At the r2SCAN+rVV10 level, GeTaF7 in No. 4 shows an exfoliation energy of 24.1 meV/Å², an exfoliation energy of 64 meV/atom and an exfoliation energy without relaxing the layer of 34.8 meV/Å².

According to r2SCAN+rVV10, FeTa2Se6 in No. 12 has an exfoliation energy of 21.5 meV/Å², an exfoliation energy of 75 meV/atom, a layer states at Fermi level of 0.18 per eV per atom, a layer band overlap of 0.55 eV and a layer work function of 5.13 eV.

According to r2SCAN+rVV10, Ti2TaTe6 in No. 12 has an exfoliation energy of 22.8 meV/Å², an exfoliation energy of 93 meV/atom, a layer states at Fermi level of 0.48 per eV per atom, a layer work function of 4.74 eV and a layer thickness between outermost nuclei of 3.51 Å.

At the r2SCAN+rVV10 level, Sn2SeS3 in P-1 shows an exfoliation energy of 15.2 meV/Å², an exfoliation energy of 60 meV/atom and an exfoliation energy from a better stacking of 16.2 meV/Å².

At the r2SCAN+rVV10 level, RbTlZrS3 in No. 11 shows an exfoliation energy of 25.1 meV/Å², an exfoliation energy of 65 meV/atom and a layer ionisation energy of 5.18 eV.

According to r2SCAN+rVV10, Cr3RhTe8 in R-3m has an exfoliation energy of 23.5 meV/Å², an exfoliation energy of 96 meV/atom, an exfoliation energy from a better stacking of 26.9 meV/Å², a layer states at Fermi level of 0.48 per eV per atom and a layer work function of 5.40 eV.

According to r2SCAN+rVV10, AuGe2Se2 in No. 12 has an exfoliation energy of 19.1 meV/Å², an exfoliation energy of 42 meV/atom, a layer states at Fermi level of 0.26 per eV per atom, a layer work function of 5.50 eV and a layer thickness between outermost nuclei of 8.31 Å.

According to r2SCAN+rVV10, Ag2PbIrBr8 in No. 10 has an exfoliation energy of 15.2 meV/Å², an exfoliation energy of 72 meV/atom, a layer states at Fermi level of 0.64 per eV per atom, a layer work function of 6.39 eV and a layer net moment of 0.69 μB per formula unit.

At the r2SCAN+rVV10 level, RaRe2O8 in P-3m1 shows an exfoliation energy of 25.3 meV/Å², an exfoliation energy of 94 meV/atom, a layer ionisation energy of 8.90 eV and a layer electron affinity of 3.96 eV.

According to r2SCAN+rVV10, C5H6AgN3O3 in No. 1 has an exfoliation energy of 20.8 meV/Å², an exfoliation energy of 30 meV/atom, an exfoliation energy without relaxing the layer of 25.4 meV/Å², a layer step in vacuum level of 0.14 eV and a layer thickness between outermost nuclei of 7.15 Å.

According to r2SCAN+rVV10, SrCa2Cu2 in No. 36 has an exfoliation energy of 61.9 meV/Å², an exfoliation energy of 162 meV/atom, a layer states at Fermi level of 0.48 per eV per atom, a layer work function of 3.02 eV and a layer thickness between outermost nuclei of 8.54 Å.

According to r2SCAN+rVV10, C20H18N4O15P2V4 in P-1 has an exfoliation energy of 29.0 meV/Å², an exfoliation energy of 34 meV/atom, a layer ionisation energy of 3.50 eV, a layer electron affinity of 2.37 eV and a layer thickness between outermost nuclei of 12.83 Å.

At the r2SCAN+rVV10 level, In(TeO3)Cl in No. 14 shows an exfoliation energy of 23.9 meV/Å², an exfoliation energy of 49 meV/atom and a layer ionisation energy of 7.21 eV.

At the r2SCAN+rVV10 level, AlSnSe in No. 166 shows an exfoliation energy of 14.8 meV/Å², an exfoliation energy of 35 meV/atom, a layer states at Fermi level of 0.17 per eV per atom, a layer band overlap of 0.20 eV and a layer work function of 3.72 eV.

At the r2SCAN+rVV10 level, In2GaF5 in No. 15 shows an exfoliation energy of 16.3 meV/Å², an exfoliation energy of 37 meV/atom, an exfoliation energy from a better stacking of 20.3 meV/Å², a layer ionisation energy of 5.69 eV and a layer electron affinity of 2.30 eV.

At the r2SCAN+rVV10 level, Bi14Te13S8 in R-3 shows an exfoliation energy of 17.3 meV/Å², an exfoliation energy of 54 meV/atom and a layer ionisation energy of 5.68 eV.